[r2SCAN meta-GGA] CeGaZn (P6₃/mmc): states at the Fermi level per eV per atom of its element (Ce 5d) = 0.39, states at the Fermi level per eV per atom of its element (Ce 4f) = 0.37, states at the Fermi level per eV per atom of its element (Zn 3d) = 0.006, states at the Fermi level per eV per atom of its element (Ga 4s) = 0.002, states at the Fermi level per eV per atom of its element (Ga 4p) = 0.13
[r2SCAN meta-GGA] Ir₃La₇ (P6₃mc): states at the Fermi level per eV per atom of its element (La 5d) = 1.11, states at the Fermi level per eV per atom of its element (La 4f) = 0.097, states at the Fermi level per eV per atom of its element (Ir 5d) = 0.22